DFT results

tetragonal InMo2Ti (P4/nmm, No. 129); r2SCAN meta-GGA; formation energy -0.07 eV/atom
β1-ZnNi (P4/mmm, No. 123); r2SCAN+rVV10; formation energy -0.26 eV/atom